According to PBE0-D3(BJ)//ωB97X-D3(BJ), ion-pair production in the gas phase (e + AlOBr → AlBr⁺ + O⁻ + e) (remark: not checked against measurements) has a thermochemical threshold E_th(0 K) of 11.75 eV. According to PBE0-D3(BJ)//ωB97X-D3(BJ), the gas-phase dissociative electron attachment e⁻ + Cp → C5H4 (SMILES [C]1C=CC=C1) + H⁻ (parent molecule: cyclopentadienyl radical) (remark: not checked against measurements) has a thermochemical threshold E_th(0 K) of 4.12 eV. At the PBE0-D3(BJ)//ωB97X-D3(BJ) level, the gas-phase dissociative ionization e⁻ + SiHMe → SiH + CH3⁺ + 2 e⁻ (remark: not checked against measurements) shows a thermochemical threshold E_th(0 K) of 13.04 eV. According to PBE0-D3(BJ)//ωB97X-D3(BJ), the gas-phase dissociative ionization e⁻ + TeH(OSiMe3) → TeH⁺ + OSiMe3 + 2 e⁻ (remark: not checked against measurements) has a thermochemical threshold E_th(0 K) of 11.59 eV. According to PBE0-D3(BJ)//ωB97X-D3(BJ), the gas-phase dissociative ionization e⁻ + MoCl(NCMe) → Mo(NCMe) + Cl⁺ + 2 e⁻ (NCMe: acetonitrile) (remark: not checked against measurements; a ground state's spin is unsure) has a thermochemical threshold E_th(0 K) of 17.47 eV. At the r²SCAN-D4//ωB97X-D3(BJ) level, the gas-phase ion-pair formation e⁻ + MeNHNH2 → NH2NHCH2⁺ + H⁻ + e⁻ (parent molecule: methylhydrazine) (remark: not checked against measurements) shows a thermochemical threshold E_th(0 K) of 9.03 eV. According to ωB97M-V//ωB97X-D3(BJ), the gas-phase dissociative ionization e⁻ + IrMeF3 → IrMeF2 + F⁺ + 2 e⁻ (remark: not checked against measurements; a ground state's spin is unsure) has a thermochemical threshold E_th(0 K) of 20.16 eV. According to B2GP-PLYP-D3(BJ)//ωB97X-D3(BJ), electron-impact ion-pair formation from gas-phase GeH2(SiH3) giving rearranged GeH(SiH3)⁺ and H⁻ (remark: not checked against measurements) has a thermochemical threshold E_th(0 K) of 9.96 eV. According to CCSD(T)//ωB97X-D3(BJ), the gas-phase dissociative electron attachment e⁻ + RuMeF2 → RuMeF + F⁻ (remark: not checked against measurements) has a thermochemical threshold E_th(0 K) of 1.34 eV. According to PBE0-D3(BJ)//ωB97X-D3(BJ), dissociative ionization of gaseous CuCl(OH2) by electron impact to give CuCl + H2O⁺ + 2 e⁻ (remark: not checked against measurements) has a thermochemical threshold E_th(0 K) of 13.56 eV. According to B2GP-PLYP-D3(BJ)//ωB97X-D3(BJ), ion-pair production in the gas phase (e + SiCl3(NCO) → SiCl2(NCO)⁺ + Cl⁻ + e) (remark: not checked against measurements) has a thermochemical threshold E_th(0 K) of 8.78 eV. According to CCSD(T)//ωB97X-D3(BJ), the gas-phase dissociative ionization e⁻ + Nb(NtBu)H2 → NbH2⁺ (rearranged) + NtBu + 2 e⁻ (remark: not checked against measurements; a large triples correction) has a thermochemical threshold E_th(0 K) of 13.10 eV. At the B2GP-PLYP-D3(BJ)//ωB97X-D3(BJ) level, the gas-phase ion-pair formation e⁻ + BCl2(Me-amd) → BCl(Me-amd)⁺ + Cl⁻ + e⁻ (Me-amd: N,N'-dimethylacetamidinato) (remark: not checked against measurements) shows a thermochemical threshold E_th(0 K) of 6.29 eV. According to CCSD(T)//ωB97X-D3(BJ), the gas-phase dissociative ionization e⁻ + InMe(NMe3) → InMe + NMe3⁺ + 2 e⁻ (remark: not checked against measurements) has a thermochemical threshold E_th(0 K) of 8.32 eV. According to CCSD(T)//ωB97X-D3(BJ), the gas-phase dissociative electron attachment e⁻ + ReO(NH2) → Re(NH2) + O⁻ (remark: not checked against measurements; some of this molecule's thresholds have a large triples correction) has a thermochemical threshold E_th(0 K) of 5.37 eV. At the r²SCAN-D4//ωB97X-D3(BJ) level, the gas-phase ion-pair formation e⁻ + IrOF3 → IrF3⁺ + O⁻ + e⁻ (remark: not checked against measurements; includes a large, rough spin-orbit shift; a ground state's spin is unsure) shows a thermochemical threshold E_th(0 K) of 13.57 eV. According to B2GP-PLYP-D3(BJ)//ωB97X-D3(BJ), the gas-phase dissociative ionization e⁻ + ReOCl2 → ReCl2 + O⁺ + 2 e⁻ (remark: not checked against measurements) has a thermochemical threshold E_th(0 K) of 20.47 eV. According to B2GP-PLYP-D3(BJ)//ωB97X-D3(BJ), the gas-phase dissociative ionization e⁻ + Y(EtCp)2 → Y(EtCp) + EtCp⁺ + 2 e⁻ (remark: not checked against measurements; a ground state's spin is unsure) has a thermochemical threshold E_th(0 K) of 12.03 eV. According to PBE0-D3(BJ)//ωB97X-D3(BJ), the gas-phase dissociative electron attachment e⁻ + InMe2(OPh) → InMe(OPh) + CH3⁻ (remark: not checked against measurements) has a thermochemical threshold E_th(0 K) of 2.64 eV. According to r²SCAN-D4//ωB97X-D3(BJ), dissociative ionization of gaseous WOCl2 into WCl2 + O⁺ + 2 e⁻ by electron impact (remark: not checked against measurements; a ground state's spin is unsure) has a thermochemical threshold E_th(0 K) of 21.52 eV. At the B2GP-PLYP-D3(BJ)//ωB97X-D3(BJ) level, the gas-phase dissociative ionization e⁻ + TeH(NMe2) → TeH⁺ + NMe2 + 2 e⁻ (remark: not checked against measurements) shows a thermochemical threshold E_th(0 K) of 10.65 eV. At the r²SCAN-D4//ωB97X-D3(BJ) level, the gas-phase DEA reaction SeBr2 + e⁻ → SeBr + Br⁻ (remark: not checked against measurements) shows a thermochemical threshold E_th(0 K) of -1.27 eV. At the ωB97M-V//ωB97X-D3(BJ) level, the gas-phase dissociative ionization e⁻ + GaBr3(thf) → GaBr3⁺ + THF + 2 e⁻ (thf: tetrahydrofuran) (remark: not checked against measurements) shows a thermochemical threshold E_th(0 K) of 11.54 eV. According to r²SCAN-D4//ωB97X-D3(BJ), the gas-phase ion-pair formation e⁻ + TiCp(OMe) → Ti(OMe)⁺ + Cp⁻ + e⁻ (remark: not checked against measurements) has a thermochemical threshold E_th(0 K) of 8.81 eV.